{"compound": "amorphous SiO2 with 4.1×10¹⁴ OH/cm²", "system": "reaction [C5H13O2Si]* + Mo(PhEt)2 → [C5H13O2Si]Mo(PhEt)* + PhEt (Mo(PhEt)2 = bis(ethylbenzene)molybdenum) at a full inhibitor layer of trimethoxy(propyl)silane (bound by Si(nPr)(OMe)3 + H* → SiC5H13O2* + CH4O; 2.8 per nm²), less one molecule per cell,, surface cell area 1.45 nm²", "method": "rev-vdW-DF2//r2SCAN+rVV10", "remark": "not checked against measurements; from a constrained structure, not a true saddle; one patch of a glass that a learned potential made; the constraint may raise the top; the slab has a lower form", "ETS relative to the separated reactants [eV]": 2.01, "ΔE‡ (from the adsorbed state) [eV]": 2.83}